Calculated properties

formula & symmetry & system & functional & remark & result \\
\hline
gaseous SiH2(CO) & - & name: carbonyldihydridosilicon & ωB97M-V//ωB97X-D3(BJ) & - & weight of C-centered 2p orbitals in the relaxed anion's excess-electron orbital 46 %; weight of O-centered 2p orbitals in the relaxed anion's excess-electron orbital 25 %; weight of Si-centered 3p orbitals in the relaxed anion's excess-electron orbital 12 %; proportion of the added electron's orbital lying outside the occupied shells of the free atoms at the optimized anion geometry 9 %; r.m.s. radius of the attached electron's orbital in the geometry-optimised anion 1.8 Å \\
amorphous InGaZnO4 of low density (5.53 g/cm³) & - & Zn atom (neighbours O at 1.85, 1.85 and 2.11 Å; H at 1.82 Å; nearest metal Zn at 2.92 Å; 1.82 Å from the defect) at interstitial H (charge 0; as H on metal; nearest metals Zn at 1.8 Å, Zn at 1.8 Å, Zn at 2.8 Å, Ga at 3.1 Å and Ga at 3.1 Å) & r2SCAN & a learned potential made the glass; the structure isn't a minimum in HSE06; the isotropic part lacks core polarization; this form is never the stable one in HSE06 & isotropic HFCC of ⁶⁷Zn -32.2 MHz; smallest-magnitude principal value of the ⁶⁷Zn hyperfine tensor -16.2 MHz; principal ⁶⁷Zn HFCC (middle in magnitude) -33.4 MHz; principal ⁶⁷Zn hyperfine coupling constant of largest magnitude -47.0 MHz \\
Mo(CH$_2$CHCH$_2$)$_4$ on Mo(110) & - & - & r2SCAN+rVV10//rev-vdW-DF2 & the same calculation in rev-vdW-DF2 missed its lab check & adsorption energy E$_{ads}$ (negative = bound) -2.95 eV; energy of formation from Mo(s), CH$_4$(g) and H$_2$(g) 11.90 eV \\
the gas-phase dissociative ionization e⁻ + RhCp(CO)(N2) → RhCp(CO) + N2⁺ + 2 e⁻ & - & - & B2GP-PLYP-D3(BJ)//ωB97X-D3(BJ) & not checked against measurements; a ground state's spin is unsure & 0 K thermochemical threshold energy 16.78 eV \\
gas-phase reaction GaCl2(NHMe) → GaCl2 + NHMe & - & - & r2SCAN-D4//PBE0-D3(BJ) & not checked against measurements & bond dissociation enthalpy at 298 K 308.1 kJ mol⁻¹ \\
cyclo[CCH(O)CH$_2$CH$_2$CCHCHCH]_ad + O_ad → cyclo[C(O)CCHCHCHCCH$_2$CH$_2$]_ad + OH_ad on the (211) surface of Rh & - & - & harmonic transition-state theory on RPBE//rev-vdW-DF2 & - & log₁₀(k$_1$/s⁻¹), forward step, per site with θ = 1 for each adsorbed reactant, T = 200 °C -0.6; log₁₀(k$_1$/s⁻¹), forward step, per site with θ = 1 for each adsorbed reactant, T = 300 °C 1.8; log₁₀(k$_1$/s⁻¹), forward step, per site with θ = 1 for each adsorbed reactant, T = 400 °C 3.5; base-10 logarithm of the per-site reverse rate constant in s⁻¹ at 300 °C and unit coverages -2.6 \\
the reactant complex of the gas-phase reaction MoOCl4 + Si(OH)(OSiH3)3 → MoO(OH)Cl3 + SiCl(OSiH3)3 & - & singlet; second reactant: a molecular model of a lone silanol; surface modeled: silica & PW6B95-D3(BJ)//ωB97X-D3(BJ) & not checked against measurements & enthalpy relative to the separated reactants at 298 K -74.5 kJ mol⁻¹ \\
PZT 50/50 (Pb$_2$ZrTiO$_6$) & R3m, No. 160 & substitutional vanadium impurity at the Zr site, with the pure elements as reservoirs & HSE06 & a hybrid suits this metal reservoir poorly; not checked against measurements & formation energy in the -3 charge state with the Fermi level at the valence band maximum 11.14 eV \\
niobium metal (Nb) & - & vacancy–Ge complex (VNb–GeNb), in the lowest form on its migration path & RPBE & the same calculation in PBEsol missed its lab check & lowest eigenvalue of the elastic dipole tensor (positive for lattice expansion) -12.7 eV; intermediate eigenvalue of the elastic dipole tensor (positive for lattice expansion) -12.7 eV; largest principal value of the elastic dipole tensor (positive for lattice expansion) -10.2 eV \\
gaseous AlCl(NHtBu)⁺ & - & singlet, rearranged, cation of: (tert-butylamido)chloroaluminium & ωB97X-D3(BJ) & - & zero-point energy correction 3.824 eV \\
hydrolytic cleavage of the silicon–carbon bond in Si(OH)F$_2$-CH$_2$SiH$_3$ (a molecular model for SiC or SiCO) by liquid water & - & 3 further explicit waters, in pure water, associative path & r2SCAN-D4/SMD//B3LYP-D4 & this method missed its lab check & G$_{rel}$ of the reactant complex (RC) at 25 °C, with the infinitely separated reactants set to zero 7.9 kJ mol⁻¹; Gibbs energy of the addition intermediate at 25 °C measured from the isolated reactants 29.8 kJ mol⁻¹; ΔG(25 °C) for separated reactants → TS2 (2 H transfers accompanying Si–C cleavage) 143.6 kJ mol⁻¹; ΔG of the product complex vs. separated reactants (25 °C) -71.7 kJ mol⁻¹ \\
clean Ge(100)-p(2×2) with buckled dimers & - & B2H6 adsorbed, 1.28 nm² cell, gas at 10 Pa & transition-state theory on optB88-vdW//r2SCAN+rVV10 & not checked against measurements & log10 of the fractional coverage of physisorbed or chemisorbed intact molecules in equilibrium with the gas at 250 °C, not counting reactions -7.3 \\